First-principles data

- TaRhP in No. 189: r2SCAN N(E_F) including spin-orbit coupling 0.36 per eV per atom, cohesive energy per atom with spin-orbit coupling (SOC) 6.22 eV atom⁻¹
- Ni₂CrTe₃ in No. 11: r²SCAN+rVV10 N(E_F) including spin-orbit coupling 0.43 per eV per atom
- MoCo₂Pt in No. 119: r2SCAN N(E_F) including spin-orbit coupling 0.53 per eV per atom
- Cu₂MnSbS₄ in No. 121: r2SCAN N(E_F) including spin-orbit coupling 0.23 per eV per atom
- titanium tin carbide (Ti₂SnC) in No. 166: r2SCAN N(E_F) including spin-orbit coupling 0.56 per eV per atom
- Hf₂MnZn in No. 123: r2SCAN N(E_F) including spin-orbit coupling 0.74 per eV per atom, cohesive energy per atom with spin-orbit coupling (SOC) 4.30 eV atom⁻¹
- Pd₆AlSn in No. 123: r2SCAN N(E_F) including spin-orbit coupling 0.65 per eV per atom
- MgAu₅Al in No. 123: r2SCAN N(E_F) including spin-orbit coupling 0.30 per eV per atom